{"compound": "Al(C2H5)2(dmap) adsorbed on Al-terminated θ-CuAl2(001)", "system": "dmap: 1-dimethylamino-2-propoxide", "method": "r2SCAN+rVV10//rev-vdW-DF2", "remark": "the same calculation in rev-vdW-DF2 missed its lab check on binding energies", "harmonic Gibbs free energy of adsorption at 10 Pa and 200 °C [eV]": -0.44, "harmonic Gibbs free energy of adsorption at 10 Pa and 300 °C [eV]": -0.14, "harmonic Gibbs free energy of adsorption at 10 Pa and 400 °C [eV]": 0.16}
{"compound": "SiI₃OH adsorbed on the Si-terminated Mo₅Si₃(110) surface", "method": "optB88-vdW//rev-vdW-DF2", "remark": "the same calculation in rev-vdW-DF2 missed its lab check on binding energies", "harmonic Gibbs free energy of adsorption at 10 Pa and 200 °C [eV]": 0.36, "harmonic Gibbs free energy of adsorption at 10 Pa and 300 °C [eV]": 0.65, "harmonic Gibbs free energy of adsorption at 10 Pa and 400 °C [eV]": 0.93}
{"compound": "CH₂NH adsorbed on the Mo(110) surface", "method": "RPBE//rev-vdW-DF2", "remark": "the same calculation in rev-vdW-DF2 missed its lab check on binding energies", "harmonic Gibbs free energy of adsorption at 10 Pa and 200 °C [eV]": -0.48, "harmonic Gibbs free energy of adsorption at 10 Pa and 300 °C [eV]": -0.21, "harmonic Gibbs free energy of adsorption at 10 Pa and 400 °C [eV]": 0.05}
{"compound": "MoOBr₂ bound to the (001) face of β-Mo₂N terminated by both molybdenum and nitrogen", "method": "optB88-vdW//rev-vdW-DF2", "remark": "the same calculation in rev-vdW-DF2 missed its lab check on binding energies; some starts fell apart, so it may be short-lived", "harmonic Gibbs free energy of adsorption at 10 Pa and 200 °C [eV]": -3.31, "harmonic Gibbs free energy of adsorption at 10 Pa and 300 °C [eV]": -3.01, "harmonic Gibbs free energy of adsorption at 10 Pa and 400 °C [eV]": -2.71}
{"compound": "adsorbed TaCl₃ on ε-TaN(101̄1) (N termination)", "method": "optB88-vdW//rev-vdW-DF2", "remark": "the same calculation in rev-vdW-DF2 missed its lab check on binding energies", "harmonic Gibbs free energy of adsorption at 10 Pa and 200 °C [eV]": -4.33, "harmonic Gibbs free energy of adsorption at 10 Pa and 300 °C [eV]": -4.06, "harmonic Gibbs free energy of adsorption at 10 Pa and 400 °C [eV]": -3.79}
{"compound": "Ru(dmbd)(CO)3 adsorbed on Ru(10-11)", "system": "dmbd: 2,3-dimethylbutadiene", "method": "optB88-vdW//rev-vdW-DF2", "remark": "the same calculation in rev-vdW-DF2 missed its lab check on binding energies; some starts fell apart, so it may be short-lived", "harmonic Gibbs free energy of adsorption at 10 Pa and 200 °C [eV]": -2.65, "harmonic Gibbs free energy of adsorption at 10 Pa and 300 °C [eV]": -2.32, "harmonic Gibbs free energy of adsorption at 10 Pa and 400 °C [eV]": -1.98}
{"compound": "MoO₂Cl₂ adsorbed on tetragonal MoSi₂(110) with mixed Mo/Si termination", "method": "RPBE//rev-vdW-DF2", "remark": "the same calculation in rev-vdW-DF2 missed its lab check on binding energies", "harmonic Gibbs free energy of adsorption at 10 Pa and 200 °C [eV]": -0.47, "harmonic Gibbs free energy of adsorption at 10 Pa and 300 °C [eV]": -0.17, "harmonic Gibbs free energy of adsorption at 10 Pa and 400 °C [eV]": 0.12}
{"compound": "CH₃CH₂CH₃ adsorbed on the Co(0001) surface", "method": "r2SCAN+rVV10//rev-vdW-DF2", "remark": "the same calculation in rev-vdW-DF2 missed its lab check on binding energies", "harmonic Gibbs free energy of adsorption at 10 Pa and 200 °C [eV]": 0.64, "harmonic Gibbs free energy of adsorption at 10 Pa and 300 °C [eV]": 0.86, "harmonic Gibbs free energy of adsorption at 10 Pa and 400 °C [eV]": 1.07}
{"compound": "IrF₄(ads) on IrSi(011) (b < a < c setting) with outermost Si layer", "method": "r2SCAN+rVV10//rev-vdW-DF2", "remark": "the same calculation in rev-vdW-DF2 missed its lab check on binding energies; some starts fell apart, so it may be short-lived", "harmonic Gibbs free energy of adsorption at 10 Pa and 200 °C [eV]": -3.61, "harmonic Gibbs free energy of adsorption at 10 Pa and 300 °C [eV]": -3.34, "harmonic Gibbs free energy of adsorption at 10 Pa and 400 °C [eV]": -3.07}
{"compound": "Al(CH₃)F₂ on the Al/Co-terminated (110) surface of CoAl", "method": "RPBE//rev-vdW-DF2", "remark": "the same calculation in rev-vdW-DF2 missed its lab check on binding energies; some starts fell apart, so it may be short-lived", "harmonic Gibbs free energy of adsorption at 10 Pa and 200 °C [eV]": 0.39, "harmonic Gibbs free energy of adsorption at 10 Pa and 300 °C [eV]": 0.66, "harmonic Gibbs free energy of adsorption at 10 Pa and 400 °C [eV]": 0.92}
{"compound": "SiCl₂(CH₃)₂ adsorbed on the Ir(111) surface", "method": "optB88-vdW//rev-vdW-DF2", "remark": "the same calculation in rev-vdW-DF2 missed its lab check on binding energies", "harmonic Gibbs free energy of adsorption at 10 Pa and 200 °C [eV]": 0.55, "harmonic Gibbs free energy of adsorption at 10 Pa and 300 °C [eV]": 0.79, "harmonic Gibbs free energy of adsorption at 10 Pa and 400 °C [eV]": 1.03}
{"compound": "Al(CH₃)F₂ on the Al/Ni-terminated (110) surface of NiAl", "method": "r2SCAN+rVV10//rev-vdW-DF2", "remark": "the same calculation in rev-vdW-DF2 missed its lab check on binding energies", "harmonic Gibbs free energy of adsorption at 10 Pa and 200 °C [eV]": -0.71, "harmonic Gibbs free energy of adsorption at 10 Pa and 300 °C [eV]": -0.44, "harmonic Gibbs free energy of adsorption at 10 Pa and 400 °C [eV]": -0.17}